Computed values

crystal	space group	system	functional	remark	result
TiN (titanium mononitride)	Fm-3m	point defect Sb(N)	RPBE on r2SCAN geometries	not checked against measurements	E_sol(Sb) vs. bulk Sb and N2 9.99 eV
NbAl3 (niobium trialuminide)	I4/mmm	point defect Pt(Al), most stable of the symmetry-inequivalent sites, chemical-potential limits from the pure elements or the onset of spontaneous vacancies, other compounds neglected	r²SCAN	not checked against measurements	Pt impurity formation energy in the Nb-rich limit, referenced to bulk Pt -1.19 eV; Pt impurity formation energy in the Al-rich limit, referenced to bulk Pt -0.55 eV
IrSi	Pnma	Fe on Si's site, rich limits set by the pure elements or spontaneous vacancies, ignoring other compounds	PBEsol on r2SCAN geometries	not checked against measurements	Fe impurity formation energy in the Ir-rich limit, referenced to bulk Fe 1.35 eV; Fe impurity formation energy in the Si-rich limit, referenced to bulk Fe 2.80 eV
isolated La atom dissolved in bond-switching-generated amorphous SiO2 of standard density	-	defect charge +3, E_F at mid-gap, mean over cells (lowest-energy site in each)	PBEsol on r2SCAN geometries	not checked against measurements; the glass is a bond-switching model	formation energy in the La-rich limit (bulk La reference) 0.48 eV; solution energy relative to an isolated La atom -4.26 eV
Ti (titanium)	P6_3/mmc	point defect Zn(i)	RPBE on r2SCAN geometries	not checked against measurements; it pushes an atom of Ti off its site	Zn defect formation energy (reference: elemental bulk Zn) 2.11 eV
TaC (tantalum monocarbide)	Fm-3m	point defect Rh(C)	RPBE on r2SCAN geometries	not checked against measurements	dissolution energy of Rh with bulk Rh and diamond as reference states 3.99 eV
Ti2AlC	P6_3/mmc	point defect Fe(C)	RPBE on r2SCAN geometries	not checked against measurements	dissolution energy of Fe with bulk Fe and diamond as reference states 4.88 eV
Ti5Si3	P63/mcm	Hf on Ti's site, the lowest of the inequivalent sites, rich limits set by the pure elements or spontaneous vacancies, ignoring other compounds	r²SCAN	not checked against measurements	Hf impurity formation energy in the Ti-rich limit, referenced to bulk Hf -0.08 eV; Hf impurity formation energy in the Si-rich limit, referenced to bulk Hf -1.39 eV
an extra Sr atom in porous organosilicate glass (SiCOH) with two methyl groups to three Si	-	charge +1, Fermi level at mid-gap, mean over cells' lowest sites	PBEsol on r2SCAN geometries	not checked against measurements; the glass is a bond-switching model	formation energy in the Sr-rich limit (bulk Sr reference) -0.29 eV; solution energy relative to an isolated Sr atom -2.10 eV
Pd2Si	P-62m	Mg on Pd's site, the lowest of the inequivalent sites, rich limits set by the pure elements or spontaneous vacancies, ignoring other compounds	RPBE on r2SCAN geometries	not checked against measurements	Mg impurity formation energy in the Pd-rich limit, referenced to bulk Mg 0.01 eV; Mg impurity formation energy in the Si-rich limit, referenced to bulk Mg -0.98 eV
OsAl	Pm-3m	point defect Pt(Al)	RPBE on r2SCAN geometries	not checked against measurements	heat of solution of platinum (references: bulk Pt and bulk Al) 1.66 eV
an extra Mo atom in amorphous Y2O3	-	charge +5, Fermi level at mid-gap, mean over cells' lowest sites	DD-PBE0 on r2SCAN geometries	not checked against measurements; a learned potential made the glass; the glass settled further in some cells	solution energy relative to an isolated Mo atom -4.79 eV
Ni3Si (trinickel silicide)	Pm-3m	point defect Zn(i)	PBEsol on r2SCAN geometries	not checked against measurements; it pushes an atom of Ni off its site	Zn defect formation energy (reference: elemental bulk Zn) 3.89 eV
HfB2 (hafnium diboride)	P6/mmm	point defect Pt(B)	RPBE on r2SCAN geometries	not checked against measurements; may not be converged with the cell's size	heat of solution of platinum (references: bulk Pt and bulk B) 3.78 eV
Ta2N (ditantalum nitride)	P-31m	point defect Fe(N), most favorable crystallographically distinct site	PBEsol on r2SCAN geometries	not checked against measurements	E_sol(Fe) vs. bulk Fe and N2 6.26 eV
excess Sb atom dissolved in OSG (SiCOH) with 1 methyl : 3 Si	-	defect charge +1, E_F at mid-gap, mean over cells (lowest-energy site in each)	DD-PBE0 on r2SCAN geometries	not checked against measurements; the glass is a bond-switching model	solution energy relative to an isolated Sb atom 0.05 eV